PET-OMAD-S (machine-learned potential) gives BN (Fm-3m) (remark: doubtful: it includes the strain energy of another functional's geometry) a total-energy difference E − E_P63/mmc of 1647 meV atom⁻¹.